Relaxed structures from a DFT study of interstitial Pt in B4C (Cm)

They can include metastable forms and reference structures, such as a clean host or a free molecule. Learned potentials proposed many of the starting structures, and made any amorphous part.

A periodic cell (B96C24Pt, charge -4), relaxed in r2SCAN with forces of up to 0.45 eV/Å left:
121
Lattice="-4.8622 0 8.8409 -8.7521 -5.594 -0.0004 8.7521 -5.594 0.0004" pbc="T T T"
B 0.838 -9.789 0.526
B 0.892 -7.064 0.478
B -3.493 -6.924 0.502
B 5.216 -6.899 0.481
B -3.62 -4.188 0.506
B 0.828 -4.167 0.524
B 5.256 -4.238 0.482
B 0.844 -1.439 0.542
B -0.765 -4.687 0.947
B -2.103 -3.615 1.216
B -2.01 -9.313 1.332
B -1.999 -7.54 1.312
B 2.399 -6.496 1.282
B -6.413 -4.711 1.347
B 2.343 -4.691 1.316
B -2.033 -1.86 1.332
B -0.592 -10.292 1.442
B -4.962 -7.487 1.403
B 3.79 -7.438 1.39
B -0.547 -6.568 1.382
B -6.398 -6.517 1.369
B -5.026 -3.652 1.406
B 3.789 -3.697 1.394
B -0.598 -0.912 1.446
B 1.041 -7.135 2.198
B -3.469 -6.998 2.224
B -3.541 -4.153 2.221
B 5.295 -4.207 2.242
B 5.277 -6.927 2.251
B -7.827 -4.197 2.297
B 0.929 -4.219 2.342
B 0.894 -1.474 2.325
B -2.559 -8.406 2.774
B -6.915 -5.617 2.808
B 1.918 -5.631 2.756
B -2.614 -2.714 2.802
B -4.367 -8.392 2.873
B -8.733 -5.602 2.916
C -3.433 -5.602 2.936
Pt -1.317 -4.982 2.863
B -4.396 -2.762 2.884
C 1.068 -8.46 3.097
C 5.467 -5.564 3.088
B 0.34 -5.958 3.189
C 0.967 -2.857 3.165
B 4.148 -5.577 3.596
B -0.204 -7.994 3.821
B -0.393 -3.253 3.785
B -4.513 -5.523 3.858
C -1.661 -8.416 4.059
C -5.959 -5.58 4.115
C 2.823 -5.6 4.099
C -1.715 -2.645 4.116
B -2.423 -11.147 4.43
C -5.085 -8.392 4.378
C -9.44 -5.557 4.406
B -6.789 -2.809 4.399
C -5.08 -2.783 4.398
B 1.916 -2.8 4.423
C -0.112 -6.605 4.502
B -2.699 -5.572 4.472
B -1.568 -9.715 4.923
B -5.93 -6.954 4.941
B -1.672 -7.014 4.859
B 2.807 -4.221 4.944
B -1.549 -1.356 4.948
B 2.861 -6.967 4.958
B -5.946 -4.222 4.97
B -1.608 -4.046 4.96
B -4.433 -9.294 5.761
B -4.427 -7.513 5.767
B -8.78 -6.45 5.767
B -8.796 -4.646 5.761
B -3.063 -4.627 5.846
B -4.439 -3.669 5.785
B -4.379 -1.893 5.781
B -2.994 -10.256 5.861
B -7.36 -7.448 5.852
B -3 -6.505 5.864
B -0.093 -4.491 5.857
B -7.373 -3.661 5.86
B 1.369 -3.632 5.906
B -2.974 -0.863 5.873
B 1.468 -7.447 5.958
B 0.182 -6.291 5.996
B -1.475 -9.73 6.69
B -5.864 -6.97 6.67
B -1.454 -6.954 6.665
B -10.21 -6.95 6.699
B -5.861 -4.22 6.712
B 2.883 -4.231 6.689
B -1.528 -4.095 6.716
B -5.755 -1.375 6.706
B -4.992 -8.404 7.201
B -9.284 -5.546 7.222
B -4.949 -2.798 7.221
B -6.766 -8.369 7.323
B -11.141 -5.562 7.341
B -2.451 -5.55 7.305
B -0.703 -5.498 7.253
B -6.744 -2.796 7.345
C -5.699 -5.634 7.433
C -1.367 -8.339 7.491
B 1.41 -5.773 7.478
C 2.928 -5.609 7.491
C -1.365 -2.707 7.533
B -2.703 -8.375 7.957
B -2.692 -2.797 7.993
B -6.808 -5.339 8.373
C -4.03 -8.437 8.478
C 0.301 -5.562 8.479
C -8.321 -5.528 8.52
C -4.021 -2.798 8.514
B -4.812 -5.669 8.716
B -9.233 -8.368 8.825
C -7.507 -8.396 8.796
B -0.538 -8.339 8.817
C -11.916 -5.603 8.821
C -3.101 -5.593 8.793
B 3.776 -5.604 8.837
C -7.571 -2.699 8.78

A periodic cell (B96C24Pt, charge -3, net moment 1 μB), relaxed in r2SCAN with forces of up to 0.31 eV/Å left:
121
Lattice="-4.8622 0 8.8409 -8.7521 -5.594 -0.0004 8.7521 -5.594 0.0004" pbc="T T T"
B 4.354 -8.39 0.02
B 0.828 -9.733 0.515
B 0.832 -7.049 0.519
B 5.239 -6.968 0.528
B -3.45 -6.9 0.547
B -3.51 -4.219 0.528
B 0.741 -4.151 0.5
B 0.752 -1.438 0.495
B 5.294 -4.293 0.552
B -1.972 -9.287 1.34
B -1.968 -7.494 1.349
B -6.479 -6.344 1.315
B 2.279 -4.842 1.311
B -2.017 -3.695 1.324
B -2.016 -1.899 1.322
B -0.601 -10.254 1.416
B 2.308 -6.581 1.361
B -0.601 -6.525 1.424
B -0.634 -4.717 1.422
B -6.444 -4.609 1.357
Pt 2.939 -2.794 1.438
B -0.63 -0.878 1.421
B 3.79 -7.489 1.456
B -4.962 -3.695 1.455
B -4.79 -6.698 1.664
B 3.957 -4.5 1.658
B 0.878 -9.742 2.271
B 0.881 -7.038 2.271
B 5.342 -6.953 2.294
B -3.408 -4.229 2.292
B 0.865 -4.214 2.265
B 0.871 -1.375 2.263
B -3.277 -9.895 2.357
B -3.269 -6.88 2.353
B -2.512 -8.393 2.79
B 1.738 -5.636 2.822
B -7.014 -5.549 2.821
B -2.557 -2.796 2.785
B -8.781 -5.573 2.917
B -0.027 -5.612 2.921
B -4.346 -2.796 2.905
B -4.273 -8.384 3.011
C 1.059 -8.39 3.098
B -4.643 -5.806 3.075
B 4.105 -5.381 3.077
C 1.059 -2.794 3.094
C 5.588 -5.647 3.153
C -3.164 -5.532 3.15
B -0.275 -8.391 3.578
B -0.278 -2.807 3.578
C -5.913 -5.608 3.98
C 2.837 -5.58 3.984
C -1.597 -8.392 4.115
C -1.61 -2.796 4.093
B -6.806 -8.389 4.426
C -5.038 -8.388 4.443
C -9.466 -5.583 4.423
C -0.714 -5.6 4.424
B -6.785 -2.798 4.395
C -5.062 -2.794 4.375
B -2.434 -5.56 4.472
B -2.434 -0.035 4.471
B -5.927 -6.93 4.906
B 2.857 -6.917 4.877
B -5.89 -4.27 4.876
B 2.83 -4.255 4.906
B -1.57 -9.754 4.967
B -1.567 -7.025 4.965
B -1.553 -4.152 4.98
B -1.548 -1.441 4.977
B -4.424 -3.697 5.748
B -4.425 -1.898 5.745
B -4.44 -9.296 5.786
B -7.383 -7.477 5.837
B -4.44 -7.486 5.782
B 1.387 -7.475 5.809
B -8.808 -6.49 5.779
B -0.051 -6.497 5.769
B -8.805 -4.691 5.765
B -0.054 -4.698 5.779
B -7.366 -3.713 5.81
B 1.372 -3.711 5.836
B -3.013 -10.285 5.867
B -3.012 -6.495 5.869
B -3.005 -4.674 5.878
B -3.005 -0.917 5.877
B 2.885 -6.963 6.646
B -5.866 -4.226 6.646
B -1.498 -9.766 6.706
B -5.886 -6.964 6.676
B -1.494 -7.014 6.705
B -1.495 -4.157 6.719
B 2.867 -4.221 6.676
B -1.494 -1.433 6.714
B -5.028 -8.39 7.208
B -9.374 -5.588 7.219
B -0.619 -5.596 7.22
B -5.011 -2.796 7.167
B -6.818 -8.393 7.316
B -11.178 -5.595 7.329
B -2.423 -5.595 7.333
B -6.793 -2.797 7.275
C -1.385 -8.39 7.541
C -5.755 -5.594 7.492
C 2.995 -5.594 7.492
C -1.388 -2.791 7.51
B -2.737 -8.39 7.999
B -7.081 -5.587 8.01
B 1.674 -5.6 8.018
B -2.656 -2.806 8.325
C -4.085 -8.39 8.487
C 0.34 -5.644 8.484
C -8.414 -5.542 8.484
C -4.14 -2.797 8.46
C -7.567 -8.391 8.832
C -11.943 -5.559 8.8
B -4.911 -5.608 8.827
C -3.189 -5.628 8.803
B 3.837 -5.579 8.825
C -7.516 -2.794 8.796
B -0.454 -2.792 8.771

A periodic cell (B96C24Pt, charge +3, net moment 1 μB), relaxed in r2SCAN with forces of up to 0.37 eV/Å left:
121
Lattice="-4.8622 0 8.8409 -8.7521 -5.594 -0.0004 8.7521 -5.594 0.0004" pbc="T T T"
B 2.535 -2.63 0.077
B 0.839 -9.742 0.481
B 0.847 -7.041 0.488
B 5.251 -6.981 0.51
B -3.517 -6.945 0.478
B -3.509 -4.254 0.503
B 5.226 -4.258 0.49
B 0.803 -4.209 0.53
B 0.847 -1.422 0.485
B -2.037 -9.301 1.314
B -2.035 -7.49 1.313
B -6.436 -6.487 1.253
B 2.361 -6.519 1.324
B -6.39 -4.688 1.288
B 2.312 -4.723 1.298
B -2.025 -3.718 1.346
B -2.017 -1.921 1.341
B -0.606 -10.293 1.393
B -4.977 -7.494 1.359
B 3.79 -7.487 1.359
B -0.608 -6.508 1.396
B -0.62 -4.707 1.42
B -4.964 -3.724 1.373
B 3.743 -3.694 1.358
B -0.607 -0.923 1.393
B 0.919 -9.772 2.226
B 0.91 -7.021 2.231
B 5.292 -6.975 2.249
B 5.274 -4.231 2.248
B 0.899 -1.429 2.237
B -3.467 -6.949 2.26
B -3.468 -4.231 2.259
B 0.897 -4.187 2.262
B -6.961 -5.611 2.735
B -2.626 -8.389 2.768
B 1.797 -5.596 2.764
B -4.442 -2.781 2.802
B -2.601 -2.813 2.793
B -4.412 -8.383 2.867
B -8.754 -5.606 2.858
B 0.006 -5.609 2.879
C 0.967 -8.392 3.027
C -3.33 -5.6 3.122
C 5.404 -5.595 3.071
C 1.033 -2.799 3.061
B -0.364 -8.39 3.508
B 4.066 -5.609 3.579
B -4.672 -5.529 3.635
B -0.309 -2.803 3.563
C -6.053 -5.605 4.021
C -1.676 -8.39 4.052
C 2.717 -5.558 4.051
C -5.337 -2.751 4.132
C -1.643 -2.82 4.104
B 1.822 -8.362 4.344
C -5.109 -8.371 4.351
C -9.469 -5.601 4.355
B -2.394 -5.632 4.416
C -0.676 -5.615 4.385
B 6.307 -5.572 4.378
B 1.914 -2.787 4.386
B -6.081 -4.223 4.804
B -1.557 -9.744 4.908
B -1.543 -7.066 4.941
B -5.964 -6.943 4.905
B 2.78 -6.926 4.888
B 2.809 -4.209 4.906
B -1.584 -1.427 4.923
B -1.479 -4.202 4.959
Pt -4.14 -3.566 5.568
B -4.431 -9.261 5.718
B -4.437 -7.472 5.733
B -8.821 -6.496 5.736
B -8.81 -4.696 5.734
B -2.993 -10.216 5.814
B -7.401 -7.473 5.824
B 1.362 -7.482 5.825
B -0.035 -6.528 5.762
B 0.028 -4.732 5.767
B -7.401 -3.696 5.815
B 1.389 -3.692 5.833
B -2.996 -0.794 5.847
B -2.961 -6.566 5.874
B -4.487 -1.534 5.895
B -2.751 -4.867 6
B -5.856 -9.776 6.649
B -1.48 -9.758 6.663
B -1.438 -7.077 6.698
B -5.88 -6.949 6.652
B 2.816 -6.9 6.69
B -5.886 -4.207 6.655
B -1.349 -4.242 6.744
B -1.513 -1.386 6.664
B -4.99 -8.367 7.173
B -0.528 -5.657 7.228
B -9.368 -5.586 7.185
B -6.782 -8.374 7.288
B -11.161 -5.556 7.294
B -3.002 -3.193 7.254
B -6.788 -2.794 7.327
B -4.995 -2.664 7.298
B -2.31 -5.696 7.396
C -1.34 -8.425 7.504
C -5.734 -5.559 7.456
C 3.005 -5.52 7.485
C -1.47 -2.776 7.502
B -7.084 -5.597 7.934
B -2.693 -8.406 7.966
B 1.685 -5.582 7.983
C -4.042 -8.387 8.459
C -8.415 -5.601 8.466
C 0.369 -5.622 8.52
C -3.933 -2.857 8.541
C -7.501 -8.394 8.78
C -11.916 -5.56 8.759
B -4.904 -5.606 8.803
C -3.141 -5.63 8.813
B 3.859 -5.582 8.794
B -9.232 -2.822 8.807
C -7.514 -2.815 8.807
B -0.457 -2.811 8.763

A periodic cell (B96C24Pt, charge +2), relaxed in r2SCAN with forces of up to 0.65 eV/Å left:
121
Lattice="-4.8622 0 8.8409 -8.7521 -5.594 -0.0004 8.7521 -5.594 0.0004" pbc="T T T"
B 0.804 -9.732 0.522
B -3.472 -6.963 0.501
B 0.887 -7.023 0.505
B 5.243 -6.947 0.512
B -3.469 -4.219 0.501
B 0.884 -4.157 0.506
B 5.249 -4.236 0.512
B 0.81 -1.444 0.519
B -2.013 -9.308 1.323
B -1.954 -7.517 1.303
B -6.429 -6.55 1.331
B 2.395 -6.493 1.326
B 2.394 -4.69 1.324
B -6.432 -4.629 1.321
B -1.954 -3.669 1.303
B -2.012 -1.878 1.32
B -0.622 -10.276 1.407
B -4.95 -7.501 1.407
B 3.811 -7.478 1.427
B -0.551 -6.503 1.412
B -0.55 -4.677 1.409
B -4.951 -3.676 1.402
B 3.812 -3.702 1.428
B -0.62 -0.906 1.408
B 0.861 -9.744 2.263
B -3.295 -6.978 2.259
B 0.959 -7.012 2.251
B 5.322 -6.955 2.266
B -3.286 -4.207 2.26
B 0.957 -4.169 2.251
B 5.322 -4.227 2.266
B 0.864 -1.437 2.261
B -2.541 -8.418 2.781
Pt -5.011 -5.575 2.796
B 1.84 -5.59 2.769
B -2.541 -2.764 2.781
B -4.339 -8.399 2.897
B -8.855 -5.59 2.888
B -7.164 -5.592 2.921
B 0.063 -5.591 2.877
B -4.337 -2.782 2.898
C -3.012 -5.595 3.033
C 1.063 -8.372 3.09
C 5.449 -5.591 3.088
C 1.063 -2.81 3.086
B -0.276 -8.409 3.549
B -0.275 -2.771 3.549
B 4.105 -5.593 3.56
C -1.606 -8.408 4.079
C 2.769 -5.591 4.072
C -1.604 -2.771 4.079
C -6.396 -5.595 4.259
C -5.108 -8.393 4.367
B 1.916 -8.374 4.418
C -9.506 -5.589 4.402
B -2.231 -5.587 4.376
C -0.594 -5.589 4.399
B 6.286 -5.591 4.426
C -5.104 -2.784 4.371
B 1.914 -2.813 4.415
B -3.951 -5.598 4.59
B -1.491 -7.072 4.938
B 2.809 -6.951 4.93
B 2.813 -4.231 4.927
B -1.492 -4.108 4.938
B -1.585 -9.759 4.952
B -6.082 -6.939 4.97
B -6.084 -4.251 4.978
B -1.582 -1.422 4.952
B -4.433 -9.275 5.739
B -4.518 -7.444 5.668
B -4.517 -3.739 5.675
B -4.435 -1.907 5.739
B -8.836 -6.496 5.78
B -2.967 -6.491 5.803
B -0.028 -6.496 5.771
B -8.837 -4.687 5.778
B -2.969 -4.678 5.8
B -0.027 -4.688 5.77
B -3.03 -10.272 5.852
B -7.438 -7.522 5.887
B 1.377 -7.465 5.86
B -7.437 -3.66 5.892
B 1.379 -3.717 5.861
B -3.03 -0.907 5.854
B -1.518 -9.767 6.7
B -5.909 -6.968 6.703
B -1.473 -7.032 6.686
B 2.898 -6.965 6.682
B -5.91 -4.213 6.706
B 2.905 -4.215 6.678
B -1.472 -4.148 6.688
B -1.516 -1.413 6.699
B -4.981 -8.362 7.191
B -9.388 -5.589 7.22
B -0.628 -5.589 7.212
B -4.986 -2.816 7.194
B -6.787 -8.408 7.325
B -11.19 -5.591 7.336
B -2.414 -5.589 7.311
B -6.785 -2.772 7.328
C -1.371 -8.384 7.512
C -5.742 -5.592 7.51
C 3.024 -5.586 7.498
C -1.369 -2.796 7.513
B -2.703 -8.416 8.021
B -7.085 -5.591 7.982
B 1.674 -5.591 7.975
B -2.704 -2.764 8.016
C -4.053 -8.384 8.488
C -8.419 -5.59 8.497
C 0.327 -5.591 8.485
C -4.052 -2.795 8.487
C -7.499 -8.405 8.799
B -0.477 -8.389 8.821
C -11.908 -5.591 8.835
B -4.86 -5.591 8.824
C -3.128 -5.588 8.793
B 3.86 -5.59 8.832
C -7.501 -2.776 8.8
B -0.477 -2.796 8.822

A periodic cell (B96C24Pt, charge +2), relaxed in r2SCAN with forces of up to 0.25 eV/Å left:
121
Lattice="-4.8622 0 8.8409 -8.7521 -5.594 -0.0004 8.7521 -5.594 0.0004" pbc="T T T"
B 0.872 -9.759 0.507
B 0.841 -7.071 0.501
B -3.404 -6.896 0.491
B 5.239 -6.945 0.522
B -3.518 -4.217 0.517
B 5.363 -4.233 0.494
B 0.681 -4.149 0.469
B 0.793 -1.442 0.468
B -1.919 -9.279 1.343
B -1.948 -7.493 1.327
B -6.342 -6.374 1.309
B 2.184 -4.934 1.293
B -6.379 -4.654 1.343
B -2.038 -3.691 1.346
B -2.015 -1.896 1.346
B -0.545 -10.279 1.424
B 3.8 -7.489 1.428
B -4.734 -7.403 1.427
B 2.343 -6.585 1.36
B -0.577 -6.515 1.427
B -0.66 -4.715 1.433
B -4.955 -3.695 1.426
B 4.151 -3.561 1.437
B -0.598 -0.903 1.429
Pt 2.275 -2.973 1.468
B -3.317 -9.812 2.294
B 0.943 -9.768 2.268
B 0.902 -7.065 2.277
B 5.302 -6.957 2.271
B -3.331 -6.917 2.304
B -3.454 -4.205 2.272
B 0.766 -4.229 2.349
B 0.867 -1.397 2.323
B -2.444 -8.37 2.806
B 1.757 -5.659 2.811
B -6.931 -5.578 2.792
B -2.595 -2.787 2.791
B -0.047 -5.653 2.926
B -8.747 -5.571 2.911
B -4.378 -2.791 2.896
B -4.193 -8.347 2.96
C 1.07 -8.418 3.086
C -3.281 -5.563 3.113
C 5.453 -5.585 3.106
C 0.969 -2.79 3.238
B -0.238 -8.408 3.638
B -4.627 -5.566 3.591
B 4.102 -5.606 3.58
B -0.37 -2.805 3.692
C -1.573 -8.38 4.124
C -5.979 -5.593 4.066
C 2.748 -5.589 4.052
C -1.712 -2.795 4.107
C -5.041 -8.38 4.389
B 1.938 -8.391 4.404
B -11.184 -5.595 4.427
C -9.458 -5.587 4.394
B -2.434 -5.579 4.442
C -0.724 -5.599 4.415
C -5.092 -2.79 4.376
B -6.803 -8.39 4.463
B -5.923 -6.949 4.935
B 2.801 -6.95 4.925
B -5.947 -4.23 4.925
B 2.824 -4.237 4.93
B -1.562 -9.752 4.956
B -1.566 -7.022 4.966
B -1.584 -4.147 4.973
B -1.575 -1.435 4.957
B -4.411 -9.298 5.747
B -4.442 -3.691 5.74
B -4.439 -1.89 5.737
B -4.411 -7.491 5.752
B 1.352 -7.475 5.834
B -8.802 -6.502 5.764
B -0.062 -6.482 5.771
B -8.808 -4.7 5.754
B -0.057 -4.68 5.775
B -7.397 -3.704 5.835
B -3 -10.279 5.851
B -7.364 -7.478 5.866
B -3.007 -6.495 5.857
B -3.021 -4.675 5.869
B 1.387 -3.704 5.872
B -3.012 -0.906 5.861
B -1.486 -9.765 6.693
B -5.842 -6.968 6.675
B -1.491 -7.01 6.701
B 2.867 -6.96 6.665
B -5.881 -4.216 6.662
B -1.497 -4.154 6.718
B 2.907 -4.223 6.675
B -1.486 -1.427 6.697
B -5.036 -2.789 7.143
B -4.961 -8.398 7.186
B -9.367 -5.592 7.205
B -0.622 -5.582 7.223
B -6.721 -8.387 7.311
B -11.16 -5.596 7.316
B -2.427 -5.599 7.322
B -6.809 -2.792 7.303
C -1.354 -8.388 7.51
C -5.738 -5.597 7.483
C 3.024 -5.591 7.5
C -1.323 -2.776 7.534
B -7.086 -5.542 7.924
B -2.699 -8.404 7.966
B 1.675 -5.618 7.952
B -2.65 -2.835 8.148
C -4.117 -2.796 8.388
C -4.036 -8.414 8.486
C -8.4 -5.555 8.482
C 0.349 -5.59 8.498
B -9.061 -8.358 8.751
C -7.395 -8.371 8.79
B -0.5 -8.383 8.831
C -3.198 -5.664 8.785
C -11.889 -5.593 8.799
B -4.938 -5.634 8.823
B 3.859 -5.582 8.829
C -7.522 -2.784 8.808

A periodic cell (B96C24Pt, charge +2, net moment 2 μB), relaxed in r2SCAN with forces of up to 0.23 eV/Å left:
121
Lattice="-4.8622 0 8.8409 -8.7521 -5.594 -0.0004 8.7521 -5.594 0.0004" pbc="T T T"
B 0.86 -9.733 0.512
B 0.862 -7.049 0.51
B 5.243 -6.954 0.522
B -3.422 -6.934 0.494
B 5.334 -4.254 0.494
B -3.509 -4.233 0.52
B 0.754 -4.178 0.453
B 0.762 -1.41 0.455
B -1.951 -9.279 1.34
B -1.951 -7.504 1.337
B -6.336 -6.327 1.317
B 2.428 -4.871 1.306
B -2.017 -3.698 1.345
B -2.015 -1.898 1.344
B -0.568 -10.259 1.428
B 3.808 -7.491 1.431
B -4.756 -7.408 1.428
B 2.361 -6.564 1.365
B -0.568 -6.519 1.427
B -0.616 -4.709 1.43
B -6.39 -4.629 1.361
B 4.002 -3.775 1.43
B -4.945 -3.693 1.432
B -0.615 -0.882 1.433
Pt 2.181 -2.806 1.451
B -3.351 -9.829 2.295
B 0.922 -9.738 2.276
B -3.353 -6.95 2.295
B 0.921 -7.042 2.274
B 5.311 -6.965 2.275
B -3.441 -4.221 2.273
B 0.809 -4.231 2.354
B 0.819 -1.354 2.35
B -2.479 -8.389 2.804
B -6.964 -5.554 2.807
B 1.788 -5.63 2.805
B -2.583 -2.796 2.792
B -4.244 -8.389 2.936
B -0.019 -5.648 2.923
B -8.771 -5.538 2.924
B -4.367 -2.796 2.9
C 1.067 -8.389 3.098
C -3.29 -5.585 3.11
C 5.46 -5.6 3.112
C 1.025 -2.788 3.22
B -0.249 -8.392 3.634
B -4.639 -5.578 3.583
B 4.112 -5.61 3.585
B -0.347 -2.802 3.583
C -1.588 -8.391 4.115
C -5.99 -5.592 4.065
C 2.76 -5.592 4.064
C -1.665 -2.796 4.096
C -5.047 -8.389 4.393
B 1.939 -8.391 4.411
C -9.467 -5.582 4.408
B -2.434 -5.59 4.435
C -0.715 -5.603 4.408
C -5.09 -2.796 4.379
B -2.434 -0.007 4.435
B -6.798 -8.391 4.475
B 2.804 -6.952 4.93
B -5.925 -6.946 4.94
B -5.946 -4.233 4.929
B 2.827 -4.24 4.938
B -1.569 -9.752 4.962
B -1.566 -7.029 4.96
B -1.57 -4.155 4.956
B -1.567 -1.439 4.955
B -4.439 -3.699 5.739
B -4.439 -1.896 5.738
B -4.415 -9.294 5.756
B -4.414 -7.489 5.754
B 1.358 -7.478 5.839
B -8.804 -6.499 5.77
B -0.059 -6.49 5.768
B -8.812 -4.7 5.766
B -0.051 -4.691 5.769
B -7.395 -3.706 5.841
B -3.005 -10.282 5.856
B -7.37 -7.477 5.869
B -3.004 -6.498 5.858
B -3.012 -4.679 5.858
B 1.382 -3.707 5.871
B -3.012 -0.911 5.861
B -1.491 -9.765 6.701
B -5.848 -6.967 6.681
B -1.49 -7.014 6.699
B 2.873 -6.96 6.67
B -5.879 -4.224 6.668
B -1.491 -4.166 6.701
B 2.905 -4.218 6.68
B -1.489 -1.426 6.698
B -5.035 -2.795 7.14
B -4.969 -8.39 7.193
B -9.372 -5.595 7.215
B -0.618 -5.59 7.215
B -6.74 -8.389 7.318
B -11.17 -5.591 7.323
B -2.417 -5.597 7.322
B -6.804 -2.797 7.309
C -1.349 -8.389 7.515
C -5.732 -5.597 7.496
C 3.023 -5.587 7.496
C -1.319 -2.794 7.522
B -7.082 -5.561 7.941
B 1.673 -5.626 7.941
B -2.696 -8.389 7.963
B -2.674 -2.796 8.02
C -4.099 -2.793 8.401
C -4.031 -8.393 8.487
C -8.402 -5.578 8.488
C 0.353 -5.609 8.488
B -4.908 -11.149 8.83
B -9.12 -8.392 8.79
C -7.428 -8.389 8.801
B -0.491 -8.392 8.834
C -11.914 -5.576 8.8
B -4.906 -5.633 8.827
C -3.163 -5.612 8.797
C -7.514 -2.796 8.812

A periodic cell (B96C24Pt, charge +4), relaxed in r2SCAN with forces of up to 0.21 eV/Å left:
121
Lattice="-4.8622 0 8.8409 -8.7521 -5.594 -0.0004 8.7521 -5.594 0.0004" pbc="T T T"
B 2.549 -2.638 0.108
B 0.837 -9.743 0.485
B 0.848 -7.038 0.486
B 5.25 -6.979 0.509
B -3.506 -6.943 0.481
B -3.51 -4.253 0.495
B 5.236 -4.257 0.495
B 0.81 -4.208 0.521
B 0.859 -1.424 0.485
B -2.029 -9.303 1.319
B -2.023 -7.491 1.314
B -6.429 -6.491 1.258
B 2.363 -6.515 1.321
B -6.39 -4.687 1.289
B 2.314 -4.714 1.296
B -2.026 -3.714 1.339
B -2.017 -1.921 1.341
B -0.604 -10.298 1.395
B -4.964 -7.492 1.366
B 3.787 -7.483 1.358
B -0.605 -6.501 1.392
B -0.621 -4.7 1.414
B -4.966 -3.725 1.368
B 3.753 -3.688 1.363
B -0.602 -0.93 1.395
B 0.918 -9.771 2.228
B 0.91 -7.013 2.225
B 5.289 -6.976 2.248
B -3.469 -4.227 2.25
B 0.905 -1.43 2.243
B -3.454 -6.951 2.258
B 0.9 -4.179 2.259
B 5.281 -4.231 2.251
B -6.955 -5.604 2.745
B -2.621 -8.389 2.773
B 1.798 -5.592 2.761
B -4.448 -2.787 2.795
B -2.603 -2.813 2.792
B -4.404 -8.383 2.874
B -8.752 -5.608 2.864
B 0.005 -5.601 2.876
C 0.948 -8.386 3.019
C -3.315 -5.59 3.114
C 5.408 -5.597 3.07
C 1.043 -2.798 3.062
B -0.384 -8.387 3.501
B -4.67 -5.593 3.553
B 4.067 -5.6 3.561
B -0.302 -2.8 3.554
C -6.02 -5.598 4.039
C -1.687 -8.387 4.068
C 2.723 -5.56 4.053
C -5.369 -2.766 4.111
C -1.638 -2.818 4.096
B 1.784 -8.35 4.339
C -5.104 -8.37 4.356
C -9.473 -5.605 4.359
B -2.399 -5.614 4.419
C -0.676 -5.607 4.385
B 6.302 -5.583 4.378
B 1.919 -2.789 4.387
B -6.096 -4.195 4.785
B -1.572 -9.75 4.912
B -1.559 -7.055 4.943
B -5.963 -6.944 4.911
B 2.756 -6.942 4.868
B 2.812 -4.209 4.908
B -1.584 -1.434 4.919
B -1.465 -4.19 4.956
Pt -4.147 -3.556 5.561
B -4.428 -9.259 5.723
B -4.435 -7.47 5.741
B -8.827 -6.509 5.738
B -8.82 -4.709 5.735
B -3.004 -10.228 5.822
B -7.402 -7.477 5.826
B 1.342 -7.486 5.824
B -0.041 -6.517 5.76
B 0.038 -4.731 5.765
B -7.42 -3.702 5.813
B 1.394 -3.693 5.834
B -2.976 -6.539 5.881
B -4.507 -1.523 5.882
B -2.998 -0.817 5.854
B -2.726 -4.83 6.015
B -5.853 -9.78 6.652
B -1.486 -9.763 6.666
B -1.44 -7.067 6.7
B -5.884 -6.952 6.657
B 2.808 -6.917 6.689
B -5.908 -4.202 6.669
B -1.524 -1.399 6.674
B -1.325 -4.234 6.755
B -4.989 -8.369 7.18
B -0.519 -5.655 7.231
B -9.373 -5.591 7.191
B -6.779 -8.377 7.295
B -11.164 -5.561 7.303
B -2.96 -3.206 7.274
B -6.826 -2.795 7.318
B -5.027 -2.702 7.309
B -2.304 -5.686 7.405
C -5.728 -5.554 7.446
C -1.351 -8.421 7.5
C 3.018 -5.535 7.477
C -1.45 -2.782 7.524
B -7.082 -5.607 7.923
B -2.699 -8.408 7.974
B 1.697 -5.583 7.985
C -4.046 -8.388 8.466
C -8.411 -5.603 8.463
C 0.379 -5.619 8.521
C -3.936 -2.853 8.514
C -7.492 -8.395 8.786
C -11.913 -5.561 8.764
B -4.899 -5.603 8.797
C -3.139 -5.623 8.812
B 3.864 -5.588 8.795
B -9.242 -2.819 8.804
C -7.525 -2.811 8.803
B -0.438 -2.809 8.773
